Calculated properties

Neutral calcium on the gold site (Ca_Au) in Ca2PtAu (Amm2) (24 atoms/cell) was studied in r²SCAN, where its mean outward shift of the defect site's first shell of neighbours equals 0.123 Å and its largest shift of a host atom equals 0.232 Å.
Within r2SCAN+rVV10, a germanium substitutional on aluminum (Ge_Al) in AgAlSe2O8 (C2/m) (1/4 substitution) (remark: doubtful: it includes the strain energy of another functional's geometry) is found to have a substitution energy of 6.0 eV.
A lithium substitutional on silver (Li_Ag) in Pd3AgZn (C2/m) (1/6 substitution) was studied in PBEsol, where its density of states within about 0.4 eV of the Fermi level equals 0.482 states/eV per atom.
A neutral aluminum-site vacancy (V_Al) in Ti2Ru2NiAl (P3m1) (36-atom supercell, elemental reference states) was studied in r²SCAN, where its formation energy equals 3.2 eV.
Al3In3PAs5 (P1) was studied in B3LYP (remark: doubtful: it includes the strain energy of another functional's geometry), where its energy of mixing from In6PAs5 and Al6PAs5 in the R3 structure equals 14.75 meV/atom.
Ag3AuGa3 (Amm2) was studied in MACE-MPA-0 (machine-learned potential), where its highest zone-centre vibration of the computed cell equals 136.7 cm⁻¹.
Within r²SCAN, a neutral Zr vacancy (site 1 of 5) in ScZr12Al3 (P4/mmm) (32-atom cell) is found to have a mean outward shift of the defect site's first shell of neighbours of 0.020 Å and a largest shift of a host atom of 0.035 Å.
Within LDA, a neutral arsenic-site vacancy (V_As) (site 2 of 2) in Ga3PAsSb (P3m1) (36-atom supercell, elemental reference states) (remark: doubtful: it includes the strain energy of another functional's geometry) is found to have a formation energy of 2.6 eV.